According to MACE-MPA-0 (machine-learned potential), AlAs3Ga3Sb (Amm2, no. 38) has a volume per atom of 25.0 Å3/atom.
At the DFT-PBEsol level, As3SSc4 (Cmmm, no. 65) (biaxial ε_∥ = +1%, (001) plane) shows a DOS near E_F (about ±0.2 eV) of 0.237 states/eV per atom, an E(ε) − E(0) of 2.314 meV per atom and a mean in-plane stress (negative in compression) of 1.895 GPa.